DFT results

PBE run on Al3 As1 P2 [P3m1] finished: electron band mass = 0.33 m_0
GFN1-xTB (tight binding) run on S7 Se1 W4 [P3m1], -3% uniaxial deformation along [112̄0], cell otherwise fixed (remark: doubtful: it relaxed to a cell whose proportions differ from the given one's by over 8%) finished: electron band mass = 0.98 m_0
PBEsol run on trigonal magnesium arsenide (remark: doubtful) finished: electron band mass = 0.32 m_0
r²SCAN run on C5 Ge1 Si4 [I4̄m2], lattice fixed to that of SnSi₄C₅ finished: electron band mass = 0.30 m_0
PBEsol run on Ba2 La1 Nb1 O6 [C2/m], biaxial ε_∥ = -1.6%, (010) plane finished: electron band mass = 0.78 m_0
MS2 run on Ga1 In2 N5 Sc2 [Cm] finished: electron band mass = 0.19 m_0
PBE+D4 run on B3 O10 Sb1 Zn4 [Cm], lattice fixed to that of Cd₄SbB₃O₁₀ finished: electron band mass = 0.96 m_0
PBEsol run on Ga1 N2 Y1 [P3m1] finished: electron band mass = 0.14 m_0
r²SCAN run on Cs4Au6S5 [P31m] finished: electron band mass = 0.70 m_0
PBEsol run on Bi1 O6 Pb2 Ta1 [Amm2], strained +1.12% in shear between [001] and [100] finished: electron band mass = 0.53 m_0
PBEsol run on HfSnO4 [I41/a], at 12 GPa finished: electron band mass = 0.40 m_0
PBEsol run on Nb1 O5 Ta1 [P2/m], strained +1.5% in shear between [001] and [010] finished: electron band mass = 0.66 m_0
WC run on Cd3 Mg1 S4 [Amm2] finished: electron band mass = 0.15 m_0
SCAN run on F12 Pd1 Pt1 Rb4 [R3̄m] finished: electron band mass = 5.28 m_0
PBE run on Sr2MgWO6 [I4/m] (remark: doubtful) finished: electron band mass = 1.25 m_0
PBEsol run on lanthanum lutetium oxide [P2₁/m], biaxial ε_∥ = -1%, (001) plane (remark: doubtful) finished: electron band mass = 1.39 m_0